Calculations on gaseous In(vinyl)3 (name: trivinylindium) with CCSD(T)//ωB97X-D3(BJ) (remark: not checked against measurements) yield an ionisation energy (vertical) of 9.28 eV, an adiabatic ionization energy (AIE) of 8.35 eV, a VEA of 0.10 eV, an adiabatic electron affinity (AEA) of 0.57 eV and a vertical electron detachment energy of the anion of 1.26 eV.
With r2SCAN + Landauer transport, we obtain for a twin boundary on the (40-41) plane of WC-type MoP (remark: this method missed its lab check on pure metals' clean boundaries; may not be converged) an area-specific resistance of 3.51 fΩ m², a R̄ of 68.1 % and an area-normalized Landauer conductance of 0.1940 ×10¹⁵ S/m².
With r2SCAN+rVV10, we obtain for the reaction O-MoCl4* + H2O → O-MoCl3(OH)* + HCl (co-reactant's ligand exchange; following O-H* + MoCl5 → O-MoCl4* + HCl; the grafted Mo is bonded to one O of the surface) on alpha-cristobalite SiO₂ (101) surface, single silanol coverage 4.9 /nm² (1.63 nm² supercell) a Bader charge of reacting Mo (TS) of 2.33 e and a Bader charge of reacting Cl (TS) of -0.51 e.
With HSE06, we obtain for the complex formed by an In substitutional and a Zn substitutional in Si (silicon) (charge 0, spin 1/2, about Cs symmetry, nucleus: Si with 4 Si at 2.36 to 2.37 Å, 3.82 Å from the atom with the most spin, mean of 2 alike) (remark: the cell is far too small for this state; the isotropic part lacks core polarization) a ²⁹Si Fermi contact term of -4.94 MHz and an axial component b of the ²⁹Si hyperfine tensor (A∥ = a + 2b) of -2.73 MHz.
Calculations on gaseous Ni(CO)2(CNMe) (name: dicarbonyl(methyl isocyanide)nickel) with r2SCAN-D4//ωB97X-D3(BJ) (remark: not checked against measurements; the double hybrid and the other functionals disagree) yield an ionisation energy (vertical) of 7.80 eV and an adiabatic ionization energy (AIE) of 7.52 eV.
Calculations on a single Mo adatom at an A step (with a square microfacet) of Ru(0001) with transition-state theory on PBEsol (remark: the same calculation in r2SCAN+rVV10 missed its lab check on barriers) yield an adatom jump rate per path on the terrace at 25 °C of 360 s⁻¹, an adatom jump rate per path on the terrace at 100 °C of 35000 s⁻¹, an adatom jump rate per path on the terrace at 250 °C of 6.6e+06 s⁻¹ and an adatom jump rate per path on the terrace at 400 °C of 1.2e+08 s⁻¹.
With r2SCAN, we obtain for interstitial carbon impurity at the Σ17 asymmetric grain boundary (1 -5 5)/(-7 -1 1) in body-centred cubic molybdenum, misorientation angle 61.9° (rank 27 among 64 sites, lowest MLIP energy first, solute density 0.71 nm⁻²) a minimum C–Mo separation of 2.04 Å, a q_Bader(C solute) of -1.39 e and a volume of the C solute's Voronoi cell of 11.8 Å3.
Calculations on the aqueous cleavage of the Si-O bond of Si(CH(CH3)2)(OH)2-OSiH3 (a cluster model of a low-k film or a silane's monolayer) by F⁻ (1 M etchant, 3 more waters treated explicitly, associative channel) with ωB97M-V/SMD//B3LYP-D4 (remark: this method missed its lab check) yield an E_elec(RC) rel. to isolated reactants of -59.1 kJ/mol, an electronic energy ΔE of the first TS (formation of the silicon-fluorine bond) with the isolated reactants as zero of -25.3 kJ/mol, an E_el(adduct intermediate) − E_el(separated reactants) of -37.6 kJ/mol, an electronic energy of TS2 (Si-O bond cleavage) relative to the separated reactants of -13.9 kJ/mol and an electronic energy of the post-reaction complex with respect to the separated reactants of -35.9 kJ/mol.
Calculations on an O atom (neighbours Zn at 1.96 Å (which has 4 O), Zn at 2.01 Å (4 O), Zn at 2.09 Å (4 O), In at 2.15 Å (3 O); 3.47 Å from the defect) at an O vacancy holding one H (charge 0; as H on metal; the missing O was bonded to 1 In, 1 Ga and 1 Zn; nearest metals In at 1.8 Å, Zn at 2.0 Å, Ga at 2.3 Å, In at 3.7 Å and Zn at 4.1 Å) in a-InGaZnO₄ at a low density of 4.75 g/cm³ with HSE06 on r2SCAN geometries (remark: not checked against measurements; a learned potential made the glass; this form is never the stable one in HSE06) yield an isotropic hyperfine interaction constant of the ¹⁷O nucleus of -92.0 MHz, a principal ¹⁷O HFCC (smallest in magnitude) of -74.0 MHz, an intermediate-magnitude ¹⁷O A-tensor principal component of -74.0 MHz and a ¹⁷O hyperfine tensor eigenvalue of greatest magnitude of -127 MHz.
With harmonic transition-state theory on RPBE//rev-vdW-DF2, we obtain for surface decomposition of Al(CH₃)* to Al* + CH₃* on the mixed Al/Ni termination of NiAl(110) a log10 of the forward rate constant in s⁻¹ at 200 °C of -6.9, a log10 of the forward rate constant in s⁻¹ at 300 °C of -3.6, a log10 of the forward rate constant in s⁻¹ at 400 °C of -1.3 and a base-10 logarithm of the per-site reverse rate constant in s⁻¹ at 300 °C and unit coverages of 11.6.
Calculations on a shorted capacitor of polar (Pca21) Hf0.5Zr0.5O2 (001) between CoAl(110) electrodes (8 cation planes thick, ordered alloy, CsCl-type CoAl strained to fit the film, abrupt single-domain model, polarization counted from cubic fluorite, polarized from bottom to top, with one O moved from the film's outermost layer into the electrode at the bottom interface, one per 79 Å², neutral cell) with r2SCAN+rVV10 (remark: not checked against measurements; the electrode is strained by up to 6.9%) yield a distance from the moved O to the nearest Co (after relaxation) of 1.89 Å and a distance from the moved O to the nearest Al (after relaxation) of 1.77 Å.
With r2SCAN, we obtain for an Al self-interstitial in CuAl₂ (copper dialuminide) in No. 140 (with one copper atom dislodged from its original site) a point-defect relaxation volume from a 192-site supercell calculation of 24.9 Å3 and a d_min(defect–Cu) of 2.37 Å.
Calculations on the reaction Al(C2H5)(Cp)* → Al(C2H5)* + (Cp)* on Al/Co-terminated CoAl(110) with rev-vdW-DF2 (remark: this method missed its lab check) yield an activation barrier relative to the adsorbed reactant of 0.45 eV.
With TASK, we obtain for a Si dangling bond (backed by two Si and one O) near the interface of ZrO2/SiO2 on Si(001) (0.5 Å into the Si from interface 4, the lower (001) face of Si against SiO2) (remark: one site in one model; the same calculation in HSE06 failed its lab check) a thermodynamic transition level ε(0/-1) relative to the Si valence band maximum of 0.80 eV.
Calculations on the gas-phase reaction [InMe2(vinyl)]2 → 2 InMe2(vinyl) with a collision-limit estimate on r2SCAN-D4//PBE0-D3(BJ) (remark: not checked against measurements) yield a log10 of the upper limit to the high-pressure-limit rate constant (s⁻¹) at 200 °C of 10.1, a log10 of the upper limit to the high-pressure-limit rate constant (s⁻¹) at 300 °C of 11.8 and a log10 of the upper limit to the high-pressure-limit rate constant (s⁻¹) at 400 °C of 12.9.
With transition-state theory on ωB97M-V//PBE0-D3(BJ), we obtain for the gas-phase reaction BiH3 + H2O → BiH2(OH) + H2 (remark: not checked against measurements; the barrier from the reactants' complex may be much higher) a log10 of the rate per molecule in s⁻¹ at a co-reactant partial pressure of 100 Pa and 200 °C of -14.1, a log10 of the rate per molecule in s⁻¹ at a co-reactant partial pressure of 100 Pa and 300 °C of -11.0 and a log10 of the rate per molecule in s⁻¹ at a co-reactant partial pressure of 100 Pa and 400 °C of -8.8.